Simulation summary

Within r2SCAN+rVV10, ordered Hg0.5Cd0.5S (I-42d) is found to have an elastic constant (C11) of 72.4 GPa, an elastic constant (C12) of 57.2 GPa, an elastic constant (C13) of 57.5 GPa, an elastic constant (C33) of 73.1 GPa, an elastic constant (C44) of 22.6 GPa and an elastic constant (C66) of 22.2 GPa.
Within DFT-r2SCAN, Y2Pd3Al (P6_3/mmc) is found to have an elastic constant (C11) of 204 GPa, an elastic constant (C12) of 63.0 GPa, an elastic constant (C13) of 75.9 GPa, an elastic constant (C33) of 208 GPa and an elastic constant (C44) of 24.4 GPa.